Calculated properties

Formula, Space group, System, Method, Magnetization M [μB/atom]
GdY3Cu2O8, Amm2, -, PBEsol, 0.50
CoPtNi2, I-4m2, "(100) slab, 5.4 Å film", r²SCAN, 1.06